Task: estimate the HSE06 (partly with r²SCAN force constants) + T-matrix and Boltzmann transport result for interstitial P in 4H-SiC (P63mc) (4H polytype, charge +1, no free-carrier scattering, 1e20 defects/cm³, 300 K, relaxation-time approximation) (remark: the same calculation in r2SCAN missed its lab check on dopants that give free carriers; the defect's scattering is probably a little low; from a small supercell, whose images affect the defect strongly).
Answer: frequency up to which the spectral thermal conductivity integrates to 50% of κ$_{lat}$ 2.4 THz and phonon MFP Λ at κ$_{cum}$/κ$_L$ = 50% 2100 nm

Task: estimate the HSE06 (partly with r²SCAN force constants) + T-matrix and Boltzmann transport result for selenium incorporated on the oxygen sublattice in MgO (Fm$\bar{3}$m) (defect charge q = 0, n$_{def}$ = 1 × 10^20 cm^-3, T = 300 K, RTA solution) (remark: the same calculation in r2SCAN missed its lab check).
Answer: frequency up to which the spectral thermal conductivity integrates to 50% of κ$_{lat}$ 5.3 THz and phonon MFP Λ at κ$_{cum}$/κ$_L$ = 50% 32 nm

Q: What does r²SCAN + T-matrix and Boltzmann transport give for carbon incorporated on the arsenic sublattice in cubic AsB (defects of charge -1 at 1×10²⁰ cm⁻³, 300 K, single-mode relaxation time approximation, no scattering by free electrons or holes) (remark: this method missed its lab check on dopants that give free carriers)?
A: The frequency up to which the spectral thermal conductivity integrates to 50% of κ$_{lat}$ is 3.6 THz and the phonon MFP Λ at κ$_{cum}$/κ$_L$ = 50% is 360 nm.

Task: estimate the HSE06 (partly with r²SCAN force constants) + T-matrix and Boltzmann transport result for antimony incorporated on the aluminum sublattice in B3 AlP (defect charge q = 0, n$_{def}$ = 1 × 10^20 cm^-3, T = 300 K, RTA solution) (remark: the same calculation in r2SCAN missed its lab check; from a small supercell, whose images affect the defect strongly; rough, as an atom is too loosely held to be harmonic; the force constants are rough).
Answer: frequency up to which the spectral thermal conductivity integrates to 50% of κ$_{lat}$ 4.4 THz and phonon MFP Λ at κ$_{cum}$/κ$_L$ = 50% 33 nm

Q: What does r²SCAN + T-matrix and Boltzmann transport give for interstitial Fe in C (Fd-3m) (charge +1, 1 unpaired electron, no free-carrier scattering, 1e20 defects/cm³, 300 K, relaxation-time approximation) (remark: this method missed its lab check on dopants that give free carriers; leaves out scattering by the defect's spin or reorientation)?
A: The frequency up to which the spectral thermal conductivity integrates to 50% of κ$_{lat}$ is 3.8 THz and the phonon MFP Λ at κ$_{cum}$/κ$_L$ = 50% is 1900 nm.

Task: estimate the PBEsol (partly with r²SCAN force constants) + T-matrix and Boltzmann transport result for chromium incorporated on the indium sublattice in GaInO$_4$Zn (R3m) (ordered structural model, 1×10²⁰ neutral defects per cm³, each with 3 unpaired electrons, at 300 K within the RTA) (remark: the same calculation in r2SCAN missed its lab check; leaves out scattering by the defect's spin or reorientation; the real, disordered material conducts heat much less well).
Answer: frequency up to which the spectral thermal conductivity integrates to 50% of κ$_{lat}$ 1.6 THz and phonon MFP Λ at κ$_{cum}$/κ$_L$ = 50% 210 nm

Q: What does HSE06 (partly with r²SCAN force constants) + T-matrix and Boltzmann transport give for antimony incorporated on the gallium sublattice in zinc-blende AsGa (F$\bar{4}$3m) (q = +1, 1 unpaired spin, defect density 1e20 cm⁻³, RTA at 300 K without phonon-carrier scattering) (remark: the same calculation in r2SCAN missed its lab check on dopants that give free carriers; the defect's scattering is probably a little low; leaves out scattering by the defect's spin or reorientation; from a small supercell, whose images affect the defect strongly)?
A: The frequency up to which the spectral thermal conductivity integrates to 50% of κ$_{lat}$ is 2.4 THz and the phonon MFP Λ at κ$_{cum}$/κ$_L$ = 50% is 82 nm.

Task: estimate the r²SCAN + T-matrix and Boltzmann transport result for interstitial Mo in diamond cubic Si (Fd-3m) (neutral, 1e20 defects/cm³, 300 K, relaxation-time approximation) (remark: this method missed its lab check).
Answer: frequency up to which the spectral thermal conductivity integrates to 50% of κ$_{lat}$ 1.5 THz and phonon MFP Λ at κ$_{cum}$/κ$_L$ = 50% 1300 nm

Q: What does PBEsol (partly with r²SCAN force constants) + T-matrix and Boltzmann transport give for silicon incorporated on the arsenic sublattice in cubic AsIn (F$\bar{4}$3m) (defects of charge -1 at 1×10²⁰ cm⁻³, 300 K, single-mode relaxation time approximation, no scattering by free electrons or holes) (remark: the same calculation in r2SCAN missed its lab check on dopants that give free carriers; the defect's scattering is probably a little low; the host's gap nearly or wholly closes in this functional)?
A: The frequency up to which the spectral thermal conductivity integrates to 50% of κ$_{lat}$ is 0.97 THz and the phonon MFP Λ at κ$_{cum}$/κ$_L$ = 50% is 330 nm.

Task: estimate the r²SCAN + T-matrix and Boltzmann transport result for Ru on Ge's site in diamond-cubic Ge (Fd-3m) (neutral, 1e20 defects/cm³, 300 K, relaxation-time approximation) (remark: this method missed its lab check).
Answer: frequency up to which the spectral thermal conductivity integrates to 50% of κ$_{lat}$ 1.3 THz and phonon MFP Λ at κ$_{cum}$/κ$_L$ = 50% 480 nm

Q: What does PBEsol (partly with r²SCAN force constants) + T-matrix and Boltzmann transport give for bromine incorporated on the nitrogen sublattice in wurtzite GaN (defects of charge +2 at 1×10²⁰ cm⁻³, 300 K, single-mode relaxation time approximation, no scattering by free electrons or holes) (remark: the same calculation in r2SCAN missed its lab check on dopants that give free carriers; the defect's scattering is probably a little low)?
A: The frequency up to which the spectral thermal conductivity integrates to 50% of κ$_{lat}$ is 1.7 THz and the phonon MFP Λ at κ$_{cum}$/κ$_L$ = 50% is 1100 nm.

Task: estimate the HSE06 (partly with r²SCAN force constants) + T-matrix and Boltzmann transport result for titanium incorporated on the indium sublattice in cubic In$_2$O$_3$ (C2 site of the In sublattice, net charge +1, 1x10^20 defects per cm^3, RTA solution at 300 K, ignoring scattering by free electrons and holes) (remark: the same calculation in r2SCAN missed its lab check on dopants that give free carriers; the defect's scattering is probably a little low).
Answer: frequency up to which the spectral thermal conductivity integrates to 50% of κ$_{lat}$ 1.5 THz and phonon MFP Λ at κ$_{cum}$/κ$_L$ = 50% 120 nm